Computed values

| Compound | Symmetry | System | measured | Functional | Remark | Result |
|---|---|---|---|---|---|---|
| BaCa5Te6 | C2/m | potassium atom occupying a barium lattice site (K_Ba) | - | HSE06 hybrid DFT | - | (1-/0) defect level above the top of the valence band 0.05 eV; (1-/0) defect level below the bottom of the conduction band 2.21 eV |
| tetragonal SiS2 | - | native silicon interstitial (Si_i) | - | HSE06 hybrid DFT | further charges may be stable | (2-/1-) defect level above the top of the valence band 3.35 eV; (2-/1-) defect level below the bottom of the conduction band 0.85 eV |
| CsPrS2 | R-3m | zirconium atom occupying a praseodymium lattice site (Zr_Pr) | - | r2SCAN+rVV10 with HSE06 band edges | further charges may be stable; 4f levels left out | (0/1+) defect level above the top of the valence band 2.67 eV; (0/1+) defect level below the bottom of the conduction band 0.34 eV |
| theta-Al2O3 | - | silicon–vacancy defect pair (Si_Al–Vac_Al) | - | r2SCAN meta-GGA | the host may rearrange around Si_Al–v_Al(+1); the host may rearrange around Si_Al–v_Al(0) | (0/1+) defect level above the top of the valence band 0.01 eV |
| Zr5Ti7O24 | Pc | oxygen vacancy defect (Vac_O), position 2a, x/a = 0.06, y/b = 0.34, z/c = 0.33 | - | r2SCAN with HSE06 band edges | further charges may be stable | (1+/2+) defect level above the top of the valence band 3.61 eV; (1+/2+) defect level below the bottom of the conduction band 1.23 eV; (0/1+) defect level above the top of the valence band 3.75 eV; (0/1+) defect level below the bottom of the conduction band 1.08 eV |
| Ag2ZnSnTe4 | I-4 | hydrogen at an interstitial site (H_i) | - | r2SCAN+rVV10 with HSE06 band edges | - | (1-/1+) defect level above the top of the valence band 0.60 eV; (1-/1+) defect level below the bottom of the conduction band 0.28 eV |
| HgZn2S3 | Fdd2 | hydrogen at an interstitial site (H_i) | - | HSE06 hybrid DFT | - | (0/1+) defect level above the top of the valence band 2.09 eV; (0/1+) defect level below the bottom of the conduction band 0.02 eV |
| Cu3Ga3SiSe8 | P-4 | tin atom occupying a gallium lattice site (Sn_Ga), Wyckoff position 2g (0, 0.5, 0.74) | - | DD-RSH-CAM | - | (0/1+) defect level above the top of the valence band 1.77 eV; (0/1+) defect level below the bottom of the conduction band 0.76 eV; (1-/0) defect level above the top of the valence band 1.99 eV; (1-/0) defect level below the bottom of the conduction band 0.54 eV |
| Bi2Se2S | Pnma | selenium-on-bismuth antisite defect (Se_Bi), direct coordinates 0.34 0.25 0.96, Wyckoff symbol 4c | - | r2SCAN+rVV10 with HSE06 band edges | - | (1-/1+) defect level above the top of the valence band 0.90 eV; (1-/1+) defect level below the bottom of the conduction band 0.63 eV |
| LiCl·H2O | Cmcm | oxygen vacancy defect (Vac_O) | - | DD-RSH-CAM | further charges may be stable | (0/2+) defect level above the top of the valence band 3.54 eV; (0/2+) defect level below the bottom of the conduction band 5.70 eV |
| Sc2CF2 | P-3m1 | native scandium interstitial (Sc_i) | - | r2SCAN+rVV10 with HSE06 band edges | further charges may be stable | (2+/3+) defect level above the top of the valence band 1.13 eV; (2+/3+) defect level below the bottom of the conduction band 0.72 eV; (1+/2+) defect level above the top of the valence band 1.50 eV; (1+/2+) defect level below the bottom of the conduction band 0.35 eV |
| zinc-blende ZnTe | - | chromium atom occupying a zinc lattice site (Cr_Zn) | ZnTe (F-43m): defect level above the valence band 1.4 eV (for Cr, acceptor (-/0), substitutional on cation site) | r2SCAN+rVV10 with HSE06 band edges | further charges may be stable | (0/1+) defect level above the top of the valence band 0.39 eV; (0/1+) defect level below the bottom of the conduction band 1.93 eV; (1-/0) defect level above the top of the valence band 1.24 eV; (1-/0) defect level below the bottom of the conduction band 1.08 eV |
| SrLaAuSe2S | Cmcm | selenium vacancy defect (Vac_Se) | - | HSE06 hybrid DFT | further charges may be stable | (0/2+) defect level above the top of the valence band 0.66 eV; (0/2+) defect level below the bottom of the conduction band 1.43 eV |
| SrGa2Ge2O8 | P2_1/c | gallium-on-strontium antisite defect (Ga_Sr) | - | r2SCAN with HSE06 band edges | - | (0/1+) defect level above the top of the valence band 2.90 eV; (0/1+) defect level below the bottom of the conduction band 2.24 eV; (1-/0) defect level above the top of the valence band 3.42 eV; (1-/0) defect level below the bottom of the conduction band 1.72 eV |
| Cu2BeSiTe4 | I-42m | phosphorus atom occupying a silicon lattice site (P_Si) | - | r2SCAN+rVV10 with HSE06 band edges | - | (0/1+) defect level above the top of the valence band 0.17 eV; (0/1+) defect level below the bottom of the conduction band 0.65 eV; (1-/0) defect level above the top of the valence band 0.56 eV; (1-/0) defect level below the bottom of the conduction band 0.25 eV |
| yttrium gallium garnet (Y3Ga5O12) | - | native yttrium interstitial (Y_i) | - | HSE06 hybrid DFT | further charges may be stable | (1+/3+) defect level above the top of the valence band 4.11 eV; (1+/3+) defect level below the bottom of the conduction band 1.24 eV; (0/1+) defect level above the top of the valence band 5.32 eV; (0/1+) defect level below the bottom of the conduction band 0.03 eV |
| wurtzite GaN | - | carbon atom occupying a nitrogen lattice site (C_N) | GaN (P63mc): defect level above the valence band 0.29 eV (film, for C, donor, (+1/0) transition, C on N site, MOCVD p-type, DLTS), defect level above the valence band 0.9 eV (for C, deep acceptor, N site), defect level below the conduction band 3.28 eV (for C, acceptor, C on N site related, n-type GaN, DLOS) | HSE06 hybrid DFT | - | (0/1+) defect level above the top of the valence band 0.24 eV; (0/1+) defect level below the bottom of the conduction band 2.96 eV; (1-/0) defect level above the top of the valence band 0.85 eV; (1-/0) defect level below the bottom of the conduction band 2.35 eV |
| SrB2O4 | Pbcn | fluorine atom occupying an oxygen lattice site (F_O), 8d: 0.09, 0.24, 0.59 | - | HSE06 hybrid DFT | - | (1-/1+) defect level above the top of the valence band 4.90 eV; (1-/1+) defect level below the bottom of the conduction band 1.93 eV |
| ZrMo2O8 | C2/m | native oxygen interstitial (O_i) | - | HSE06 hybrid DFT | - | (3+/4+) defect level above the top of the valence band 0.13 eV; (3+/4+) defect level below the bottom of the conduction band 4.29 eV; (2+/3+) defect level above the top of the valence band 0.89 eV; (2+/3+) defect level below the bottom of the conduction band 3.54 eV; (1+/2+) defect level above the top of the valence band 1.09 eV; (1+/2+) defect level below the bottom of the conduction band 3.34 eV |
| T-YTaO4 | - | hydrogen at an interstitial site (H_i) | - | DD-RSH-CAM | - | (1-/1+) defect level above the top of the valence band 5.00 eV; (1-/1+) defect level below the bottom of the conduction band 2.36 eV |
| diamond cubic Si | Fd-3m | gallium–iron defect pair (Ga_Si–Fe_i) | - | HSE06 hybrid DFT | - | (0/1+) defect level above the top of the valence band 0.23 eV; (0/1+) defect level below the bottom of the conduction band 0.92 eV |
| Y3ONS2 | C2/m, no. 12 | manganese substituting for yttrium, Wyckoff 4i, at 0.39 0 0.06 in direct coordinates | - | HSE06 hybrid DFT | - | (1+/2+) defect level above the top of the valence band 0.31 eV; (1+/2+) defect level below the bottom of the conduction band 2.93 eV; (0/1+) defect level above the top of the valence band 0.62 eV; (0/1+) defect level below the bottom of the conduction band 2.62 eV; (1-/0) defect level above the top of the valence band 1.46 eV; (1-/0) defect level below the bottom of the conduction band 1.77 eV |
| Hf2TiS6 | C2/m | Al on Ti's site | - | DD-RSH-CAM | further charges may be stable | (1-/1+) defect level above the top of the valence band 0.08 eV; (1-/1+) defect level below the bottom of the conduction band 1.44 eV |
| tungstenite (WS2) | P6_3/mmc | magnesium atom occupying a tungsten lattice site (Mg_W) | - | HSE06 hybrid DFT | further charges may be stable | (1-/0) defect level above the top of the valence band 0.29 eV; (1-/0) defect level below the bottom of the conduction band 1.30 eV; (2-/1-) defect level above the top of the valence band 1.01 eV; (2-/1-) defect level below the bottom of the conduction band 0.58 eV |